Computed values

MgZr2Cu [P4mm] by r2SCAN meta-GGA => magnetization M 0.0 Bohr magnetons per atom
K4OBr2 [I4/mmm] by r2SCAN meta-GGA => dominant Raman peak position (shifts > 50 cm⁻¹) 165 cm-1, absolute Raman efficiency of the dominant line at wavenumbers greater than 50 cm⁻¹ 81.8 10⁻⁹ per cm and steradian, Raman efficiency summed over all non-longitudinal modes above 50 cm⁻¹ 86.0 10⁻⁹ per cm and steradian, fraction of the total integrated Raman intensity in the strongest peak 95 %, highest Γ-point phonon frequency without LO–TO splitting 288 cm-1
La3NTe3 [Pnma], (101) face by r2SCAN meta-GGA => surface energy γ 0.3 J m⁻²
ZnZrCl6 [P-31c] by G0W0@r²SCAN => calculated Eg (G0W0, as used in the ionization rates) 5.79 eV, fast impact ionisation onset E_onset for holes (G₀W₀) 13.6 eV, G0W0 quasiparticle lifetime of electrons 15 eV above the conduction band minimum 1.33 fs
SrNb2O4 [Pbcm] by the Bethe-Salpeter equation for an X-ray absorption spectrum (on r²SCAN's bands) (remark: at one of O's 3 sites) => X-ray absorption cross section at the first maximum of the oxygen K edge from the Bethe–Salpeter equation 2.66 Mb
Hg2Cd2ZnSe5 [I-4m2] by HSEsol => ΔHf -0.6 eV per atom
Li4Ni3Ti5O16 [P2/m] by r²SCAN+U => magnetization M 0.0 Bohr magnetons per atom
Al6Ge5 [R-3c] by HSE06 hybrid DFT => calculated direct gap Eg^dir 1.12 eV